{"compound": "ZnSe (F-43m) with N on 3.12% of the Se sites (6.9×10²⁰ cm⁻³)", "system": "periodic array of neutral dopants, at the undoped r2SCAN lattice, no spin-orbit coupling", "method": "TASK on r2SCAN geometries", "remark": "not checked against measurements", "doping-induced valence band edge shift (aligned at the host cores) [eV]": 0.020, "retained spectral weight at the valence band maximum (VBM) [%]": 96, "proportion of the VBM wavefunction residing on N [%]": 3.1, "conduction-band shift ΔEc relative to the undoped crystal, aligned at the host cores [eV]": -0.168, "fraction of spectral weight preserved at the conduction band edge [%]": 92, "nitrogen character of the conduction band edge [%]": 3.2}
{"compound": "amorphous In-Zn oxide (In:Zn = 1:5)", "system": "In atom (with a share of the trapped electrons; neighbours O at 2.16, 2.17 and 2.21 Å; nearest metal Zn at 2.77 Å; 1.7 Å from the defect) at an O vacancy (charge 0; the missing O was bonded to 2 In and 2 Zn; nearest metals In at 1.7 Å, Zn at 1.9 Å, Zn at 2.1 Å, In at 2.9 Å and Zn at 3.2 Å)", "method": "r2SCAN", "remark": "such values missed their lab check, which had only other elements; a learned potential made the glass; it may ionize in a larger cell", "indium-115 quadrupolar coupling C_Q [MHz]": 331, "EFG asymmetry parameter η": 0.34}
{"compound": "ZB gallium monoarsenide", "system": "pair made of interstitial Li and substitutional Be on the Ga site, charge 0, C3v symmetry, local vibrational mode: the 3rd highest of 4, 2-fold degenerate", "method": "PBEsol at r2SCAN's lattice", "remark": "may depend on the cell's size and k-points", "harmonic vibrational frequency [1/cm]": 353}
{"compound": "GaN(10-10), with one F on each top Ga and one H on each top N", "system": "surface Ga atom (bonded to 3 N, and to Cl of the adsorbate; 1.6 Å below the adsorbate-free surface's top heavy atom) beside reacted SiMe3Cl (split into C3H9FSi (with F from the slab, with no bond to the surface) and Cl (on Ga)), coverage 1.01 per nm²", "method": "r2SCAN on r2SCAN+rVV10 geometries", "remark": "other products may be lower", "ground-state Bader charge of Ga [e]": 1.62, "Bader charge of Ga with the core hole (hole charge included) [e]": 1.94}
{"compound": "cleavage of the Ge–Si bond by aqueous OH⁻ in the Ge(SiH3)(OH)2-SiH3 cluster model of SiGe", "system": "2 additional explicit water molecules, 1 M etchant, associative mechanism", "method": "r2SCAN-D4/SMD//B3LYP-D4", "remark": "this method missed its lab check", "Gibbs energy change ΔG for forming the prereaction complex from the separated reactants at 25 °C [kJ mol⁻¹]": -2.1, "ΔG‡(TS1) vs. separated reactants (Ge–O formation + H transfer, 25 °C) [kJ mol⁻¹]": 8.9, "ΔG for forming the first intermediate, an adduct, from the separate reactants at 25 °C [kJ mol⁻¹]": 12.3, "free energy of the second transition state (Ge–Si bond breaking) relative to the isolated reactants at 25 °C [kJ mol⁻¹]": 58.3, "G_rel of intermediate 2 after bond scission and attachment of a new group to the center (25 °C, reference: separated reactants) [kJ mol⁻¹]": 51.1, "ΔG(TS3, H transfer) vs. separated reactants at 25 °C [kJ mol⁻¹]": 50.7}
{"compound": "amorphous Ga-Zn-O with Ga:Zn = 1:1", "system": "Zn atom (bonded to 4 O; 2.53 Å from the defect) (the higher in coupling of 2 such) at an O vacancy holding two H (charge +2; as one H on metal and a hydroxyl; the missing O was bonded to 1 Ga and 2 Zn; nearest metals Ga at 1.7 Å, Zn at 2.1 Å, Zn at 2.1 Å, Zn at 2.9 Å and Zn at 3.8 Å)", "method": "LAK on r2SCAN geometries", "remark": "such values missed their lab check; a learned potential made the glass", "⁶⁷Zn NMR quadrupolar coupling parameter C_Q [MHz]": -21.1}
{"compound": "2H-aluminium nitride", "system": "pair made of substitutional Zn on the Al site and substitutional Be on the Al site, q = +1, S = 3/2, approximate Cs symmetry", "method": "HSE06", "remark": "a lower, rearranged state exists; a state with opposed spins is lower; the ground state is unsure", "total spin-up minus spin-down population of the Al atoms [electrons]": 0.01, "total spin-up minus spin-down population of the Be atoms [electrons]": 0.01, "total spin-up minus spin-down population of the N atoms [electrons]": 2.87, "total spin-up minus spin-down population of the Zn atoms [electrons]": 0.10}
{"compound": "CHCHCHCHCHCH adsorbate on Ir(100)", "method": "RPBE//rev-vdW-DF2", "remark": "the same calculation in rev-vdW-DF2 missed its lab check", "reaction energy of formation from gaseous CH4 and gaseous H2 [eV]": 5.89}
{"compound": "α-cristobalite SiO2(101) with a single-silanol density of 4.9 nm⁻²", "system": "band of the Zr-Cl stretch of Cl bonded to Zr (one mode per cell) at the reacting site after the step Hf-O-H* + ZrCl4 → Hf-O-ZrCl3* + HCl (earlier: HfCl4 binds at O-H and loses Cl as HCl, then H2O replaces the grafted group's Cl with OH, releasing HCl (three times)), cell covering 1.6 square nanometres", "method": "r2SCAN+rVV10", "remark": "not checked against measurements; the product may have lower forms; less sure, as it couples to atoms that were held", "IR intensity per cell from the dynamic dipole normal to the surface [km/mol]": 0.9}
{"compound": "gaseous trifluoroacetic acid (CF3COOH)", "system": "O atom (bonded to C), isolated molecule", "method": "CCSD(T) with a fixed core hole on r2SCAN+rVV10 geometries", "O 1s CLS relative to O coordinated to 2 H in an isolated H2O molecule [eV]": -0.29}
{"compound": "polar o-Hf0.5Zr0.5O2 co-doped with cation-site Sc (6.25%) and anion-site H (3.12%)", "system": "zero external stress, one Hf15Zr15Sc2O62H2 SQS supercell, one domain, index 1 for the long axis and 3 for the polar axis, pointing along P relative to fluorite", "method": "LDA", "remark": "not checked against measurements", "piezoelectric strain constant d33 [pm/V]": -2.7, "piezoelectric strain constant d31 [pm/V]": -0.9, "piezoelectric strain constant d32 [pm/V]": -2.4, "piezoelectric strain constant d15 [pm/V]": -1.7, "piezoelectric strain constant d24 [pm/V]": 7.6, "film piezoelectric modulus d33,f under substrate clamping, along c [pm/V]": -3.80}
{"compound": "TaB2", "space_group": "P6/mmm", "system": "Cr on Ta's site", "method": "r2SCAN", "QTAIM atomic charge q(Cr) [e]": 1.08, "magnetic moment on the Cr atom [μB]": 2.74, "V_rel [Å3]": -2.0, "closest Cr-B contact [Å]": 2.40, "closest Cr-Ta contact [Å]": 3.09}